Computed values

PBEsol on HSE06 geometries predicts that a silicon–carbon divacancy (Va_Si–Va_C) in 3C-SiC (space group F4̄3m) (3C polytype, charge 0, spin 1, about C3v symmetry, nucleus: Si with 4 C at 1.83 to 1.91 Å, 1.83 Å from the atom with the most spin, mean of 3 alike) has a spin-up minus spin-down electron count in the atom's Voronoi cell of 0.007 electrons.
r2SCAN on HSE06 geometries predicts that titanium incorporated on the silicon sublattice (Ti_Si) in β-Si₃N₄ (space group P6₃/m) (charge -2, spin 1, about Cs symmetry, nucleus: Si with 4 N at 1.67 to 1.76 Å, 3.32 Å from the atom with the most spin, mean of 2 alike) has a spin-up minus spin-down electron count in the atom's Voronoi cell of 0.007 electrons.
r2SCAN on HSE06 geometries gives arsenic incorporated on the silicon sublattice (As_Si) in alpha-quartz SiO₂ (space group P3₂21) (charge 0, spin 1/2, about C2 symmetry, nucleus: Si with 4 O at 1.61 to 1.62 Å, 3.09 Å from the atom with the most spin, mean of 2 alike) (remark: this charge is never the stable one) a spin-up minus spin-down electron count in the atom's Voronoi cell of 0.003 electrons.
r2SCAN on HSE06 geometries predicts that the tantalum interstitial (Taᵢ) in diamond cubic Si (charge 0, spin 1/2, about C3v symmetry, nucleus: Si with 4 Si at 2.32 to 2.35 Å, 4.84 Å from the atom with the most spin) (remark: sensitive to the k-mesh) has a spin-up minus spin-down electron count in the atom's Voronoi cell of 0.030 electrons.
PBEsol on HSE06 geometries predicts that chromium incorporated on the hafnium sublattice (Cr_Hf) in m-HfO₂ (charge +1, spin 1/2, about C1 symmetry, nucleus: Hf with 7 O at 2.05 to 2.28 Å, 3.32 Å from the atom with the most spin) has a spin-up minus spin-down electron count in the atom's Voronoi cell of 0.004 electrons.